First-principles data

r²SCAN predicts that ZrTi₂ [P6/mmm] has a calculated band gap E_g of 0.00 eV.